Calculated properties

A zinc-on-aluminum substitution in intermetallic Y2CoAl [P4/mmm, tetragonal] (1 in 8) was studied in PBEsol, where its energy of substitution equals 0.17 eV.

La2YNi2B2N3 [I4/mmm, tetragonal] was studied in MACE-MPA-0 (machine-learned potential), where its G_VRH equals 64.96 GPa, its polycrystalline Young's modulus (Hill) equals 166.1 GPa, its C11 equals 189.3 GPa, its C12 equals 94.67 GPa, its C13 equals 90.70 GPa and its C33 equals 195.6 GPa.

A mercury-on-indium substitution (site 1 of 2) in Pd3InAs (palladium indium arsenide) [P1, triclinic] (1 in 6) was studied in r2SCAN, where its energy of substitution equals 0.88 eV.

Within r2SCAN, the (001) face of intermetallic NiAl12 [Im-3, cubic] (3.7 Å film) is found to have a surface energy of 1.03 J/m^2.

Cr substituting for Mo in K2BaMo2O8 [R-3m] (1 in 4) was studied in DD-RSH-CAM, where its calculated largest eigenvalue gap in the neighborhood of the Fermi level equals 6.819 eV and its calculated highest occupied to lowest unoccupied eigenvalue gap equals 6.819 eV.

A neutral Mg-on-Ir antisite in MgIrPtZn [F-43m] (32-atom cell, from the pure elements) was studied in PBEsol, where its formation energy equals -0.41 eV.

A neutral silicon-on-nickel antisite in Hf2TiNi4Si4 (hafnium titanium nickel silicide) [Immm, orthorhombic] (33-atom cell) was studied in r2SCAN, where its electronic DOS in a window of about ±0.4 eV centered on the Fermi energy equals 0.438 states/eV per atom.

Within r2SCAN, the (101) face of intermetallic CaLa4Y [P4/mmm, tetragonal] (10.7 Å film) is found to have a surface energy of 0.80 J/m^2.

An indium-on-tin substitution in SnGe11 (tin germanide) [R3, rhombohedral] (1 in 4) was studied in PBEsol, where its electronic DOS in a window of about ±0.4 eV centered on the Fermi energy equals 0.104 states/eV per atom.

Within HSE06, Ca2ZnNSb [P21/m, monoclinic] is found to have an atomic volume of 22.0 Å³/atom.

Within PET-OMat-S (machine-learned potential), CoPdZrSi2 (cobalt palladium zirconium silicide) [F222, orthorhombic] is found to have an atomic volume of 14.8 Å³/atom.

Within HSE06, a 2D slab of TiSnPtSe6 (titanium tin platinum selenide) [P312, trigonal] (4 layers) is found to have an electron affinity (EA) of 5.15 eV.

Within HSE12, the (100) face of intermetallic TiTa [Cmmm, orthorhombic] (9.3 Å film) (remark: doubtful: the cells may differ in a second way, such as a distortion that only some of them made, so their differences needn't come from the stated change) is found to have an electronic DOS in a window of about ±0.2 eV centered on the Fermi energy of 0.846 states/eV per atom.

Within PBEsol, Au substituting for Cu in Ni3CuAl4 [Pmmm] (1 in 4) is found to have an electronic DOS in a window of about ±0.4 eV centered on the Fermi energy of 0.342 states/eV per atom.

Mg2Pb3Se3S2 [Imm2, orthorhombic] was studied in TASK, where its effective mass of electrons equals 0.34 m0.

Within HSE06, a lead-on-aluminum substitution (3-fold site) in intermetallic IrAl3 [P63/mmc, hexagonal] (4.17% Pb) is found to have an electronic DOS in a window of about ±0.4 eV centered on the Fermi energy of 0.127 states/eV per atom.